Computed values

We ran DFT-r2SCAN on W solute atom at the Σ3 (112) symmetric tilt grain boundary about [1-10] in fcc Cu (substituting on the most open Cu site, one solute atom per 0.63 nm²) (remark: this method missed its lab check) and found that its energy change on moving the solute from a substitutional site in bulk Cu to the segregation site is -0.21 eV.

When Bi at the Ta-terminated Cu(111)/B1-TaN(111) coincidence interface (one solute atom per 0.72 nm², matched at 13:9 surface cells, rotated by 13.9°, TaN strained by -2.3% and -2.3%) is calculated with DFT-r2SCAN (remark: not checked against measurements; an idealized interface, with no sites tried inside the TaN; the partner has distorted), the E_seg,min (from a bulk Cu substitutional site, negative if bound) is -0.38 eV.

When Y at the Cu/TiN coincidence phase boundary with (111) planes facing each other and N-terminated TiN (one solute atom per 0.66 nm², matched at 4:3 surface cells, rotated by 30°, TiN strained by -2.4% and -2.4%) is calculated with RPBE (remark: not checked against measurements; an idealized interface, with no sites tried inside the TiN; may depend strongly on the coverage; the two sides sheared, so it depends on the coverage), the E_seg,min (from a bulk Cu substitutional site, negative if bound) is -2.48 eV.

We ran DFT-PBEsol on the Y atom at the Cu/Ta2N coincidence interface with Cu(111) parallel to Ta-terminated trigonal Ta2N(0001) (one solute atom per 0.72 nm², matched at 13:9 surface cells, rotated by 13.9°, Ta2N strained by -1.2% and -1.2%) (remark: not checked against measurements; an idealized interface, with no sites tried inside the Ta2N) and found that its E_seg,min (from a bulk Cu substitutional site, negative if bound) is -0.31 eV.

We ran RPBE on Ni at the Cu(111)/C-terminated 3C-SiC(-1-1-1) coincidence interface (one solute atom per 0.72 nm², matched at 13:9 surface cells, rotated by 13.9°, SiC strained by -1.4% and -1.4%) (remark: not checked against measurements; an idealized interface, with no sites tried inside the SiC) and found that its E_seg,min (from a bulk Cu substitutional site, negative if bound) is -0.02 eV.

When interfacial Os in the Cu(111)/Si3N4(0001) coincidence interface (beta polymorph of Si3N4) (substituting on the most compressed Cu site, one solute atom per 0.50 nm², matched at 9:1 surface cells, rotated by 0°, Si3N4 strained by -0.3% and -0.3%) is calculated with DFT-r2SCAN (remark: not checked against measurements; an idealized interface, with no sites tried inside the Si3N4), the energy change on moving the solute from a substitutional site in bulk Cu to the segregation site is -0.05 eV.

When Ru at the coincidence interface of Cu(111) with two sheets of 2H-MoS2 (one solute atom per 1.04 nm², matched at 19:12 surface cells, rotated by 6.6°, MoS2 strained by -0.2% and -0.2%) is calculated with r2SCAN+rVV10 (remark: not checked against measurements; an idealized interface, with no sites tried inside the MoS2), the E_seg,min (from a bulk Cu substitutional site, negative if bound) is -0.47 eV.

We ran DFT-r2SCAN on interfacial Y in the Cu(111)/SiO2(0001) coincidence interface (crystalline SiO2, α-quartz structure, O-terminated) (substituting on the most open Cu site, one solute atom per 0.66 nm², matched at 4:1 surface cells, rotated by 0°, SiO2 strained by 2.8% and 2.8%) (remark: not checked against measurements; an idealized interface, with no sites tried inside the SiO2; may depend strongly on the coverage; the solute relaxes over 1 Å off that site) and found that its energy change on moving the solute from a substitutional site in bulk Cu to the segregation site is -5.37 eV.

When Cr at the coincidence-site interface formed by joining Cu(111) to Ru(0001) (one solute atom per 0.72 nm², matched at 13:12 surface cells, rotated by 16.1°, Ru strained by -2.7% and -2.7%) is calculated with DFT-r2SCAN (remark: not checked against measurements; an idealized interface, with no sites tried inside the Ru), the E_seg,min (from a bulk Cu substitutional site, negative if bound) is -0.30 eV.